| Compound | Space group | Method | Result |
|---|---|---|---|
| ScInTeO6 | No. 163 | DFT-r2SCAN | nearest neighbours (Te–O) 1.93 Å; nearest neighbours (Sc–O) 2.10 Å; nearest neighbours (In–O) 2.21 Å |
| Nb3Pt4Ga2 | No. 12 | DFT-r2SCAN | nearest neighbours (Pt–Ga) 2.53 Å; nearest neighbours (Nb–Nb) 2.68 Å |
| VFe14Ga | No. 65 | DFT-r2SCAN | nearest neighbours (Fe–Fe) 2.45 Å; nearest neighbours (Fe–Ga) 2.49 Å; nearest neighbours (V–Fe) 2.49 Å |
| CaCu6As2 | No. 123 | DFT-r2SCAN | nearest neighbours (Cu–As) 2.40 Å; nearest neighbours (Cu–Cu) 2.49 Å; nearest neighbours (Ca–As) 3.18 Å |
| Rb2GaNp3O12 | No. 12 | r2SCAN+U | nearest neighbours (Np–O) 1.91 Å; nearest neighbours (Ga–O) 1.96 Å; nearest neighbours (Rb–O) 3.16 Å |
| La2CuSe | No. 63 | r2SCAN+rVV10 | nearest neighbours (Cu–Cu) 2.71 Å; nearest neighbours (La–Se) 3.01 Å |
| CsHI3 | No. 2 | r2SCAN+rVV10 | nearest neighbours (H–I) 1.75 Å; nearest neighbours (I–I) 2.83 Å; nearest neighbours (Cs–I) 3.82 Å |
| BaNiPuS4 | No. 2 | DFT-r2SCAN | nearest neighbours (Ni–S) 2.19 Å; nearest neighbours (Pu–S) 2.72 Å; nearest neighbours (Ba–S) 3.04 Å |
| NaYB12 | No. 225 | DFT-r2SCAN | nearest neighbours (B–B) 1.66 Å; nearest neighbours (Na–B) 3.03 Å; nearest neighbours (Y–B) 3.03 Å |
| Cs3HSe | No. 59 | r2SCAN+rVV10 | nearest neighbours (Cs–H) 2.98 Å; nearest neighbours (Cs–Se) 3.50 Å |
| barium peroxide (BaO2) | No. 14 | DFT-r2SCAN | nearest neighbours (O–O) 1.48 Å; nearest neighbours (Ba–O) 2.60 Å |
| C14H10N4O3 | No. 2 | r2SCAN+rVV10 | nearest neighbours (C–C) 1.38 Å |
| Sr2HgSb2 | No. 36 | r2SCAN+rVV10 | nearest neighbours (Hg–Sb) 2.87 Å; nearest neighbours (Sr–Sb) 3.25 Å |
| Fr3PdH5 | No. 127 | DFT-r2SCAN | nearest neighbours (Pd–H) 1.65 Å; nearest neighbours (Fr–H) 3.05 Å |
| RuSbAs | No. 31 | DFT-r2SCAN | nearest neighbours (Ru–As) 2.47 Å; nearest neighbours (Ru–Sb) 2.64 Å |
| CuP4 | No. 14 | DFT-r2SCAN | nearest neighbours (P–P) 2.20 Å; nearest neighbours (Cu–P) 2.39 Å |
| C18H20N2S2 | No. 2 | r2SCAN+rVV10 | nearest neighbours (C–H) 1.08 Å; nearest neighbours (C–N) 1.27 Å; nearest neighbours (C–C) 1.39 Å; nearest neighbours (C–S) 1.77 Å |
| AgGaAl4 | No. 13 | DFT-r2SCAN | nearest neighbours (Ga–Al) 2.77 Å; nearest neighbours (Al–Al) 2.78 Å; nearest neighbours (Ag–Al) 2.79 Å |
| Li4BeN2 | No. 166 | DFT-r2SCAN | nearest neighbours (Be–N) 1.53 Å; nearest neighbours (Li–N) 2.02 Å |
| SrPt6P2 | No. 205 | DFT-r2SCAN | nearest neighbours (Pt–P) 2.34 Å; nearest neighbours (Sr–Pt) 3.27 Å |
| Li2GaBS4 | I-4 | DFT-r2SCAN | nearest neighbours (B–S) 1.94 Å; nearest neighbours (Ga–S) 2.28 Å; nearest neighbours (Li–S) 2.38 Å |
| TiNiAl2 | P4/mmm | DFT-r2SCAN | nearest neighbours (Ni–Al) 2.48 Å; nearest neighbours (Ti–Al) 2.82 Å |
| NbMnCoRu | F-43m | DFT-r2SCAN | nearest neighbours (Mn–Co) 2.64 Å; nearest neighbours (Mn–Ru) 2.64 Å; nearest neighbours (Nb–Co) 2.64 Å |
| Ca2NiPtN | P4/mmm | DFT-r2SCAN | nearest neighbours (Ni–N) 1.76 Å; nearest neighbours (Ca–N) 2.48 Å; nearest neighbours (Ca–Pt) 3.04 Å |
| CsNaAgF6 | No. 5 | DFT-r2SCAN | nearest neighbours (Ag–F) 1.92 Å; nearest neighbours (Na–F) 2.26 Å; nearest neighbours (Cs–F) 2.95 Å |
| Y4PtIn12 | No. 229 | DFT-r2SCAN | nearest neighbours (Pt–In) 2.67 Å; nearest neighbours (In–In) 3.08 Å; nearest neighbours (Y–In) 3.31 Å |
| NiCoSe4 | P2/m | r2SCAN+rVV10 | nearest neighbours (Co–Se) 2.34 Å; nearest neighbours (Ni–Se) 2.36 Å |
| MgPt2Zn3Si2 | No. 156 | DFT-r2SCAN | nearest neighbours (Pt–Si) 2.42 Å; nearest neighbours (Pt–Zn) 2.61 Å; nearest neighbours (Mg–Pt) 2.70 Å; nearest neighbours (Zn–Si) 2.72 Å |
| BaBiPtO6 | No. 149 | DFT-r2SCAN | nearest neighbours (Pt–O) 1.97 Å; nearest neighbours (Bi–O) 2.14 Å; nearest neighbours (Ba–O) 2.69 Å |
| Cs2Cu5Se4 | No. 63 | DFT-r2SCAN | nearest neighbours (Cu–Se) 2.36 Å; nearest neighbours (Cs–Se) 3.58 Å |
| Sc3TiGa4 | No. 51 | DFT-r2SCAN | nearest neighbours (Sc–Ga) 2.84 Å; nearest neighbours (Ti–Ga) 2.86 Å |
| YPdIn6 | No. 123 | DFT-r2SCAN | nearest neighbours (In–In) 2.71 Å; nearest neighbours (Pd–In) 2.76 Å; nearest neighbours (Y–In) 3.47 Å |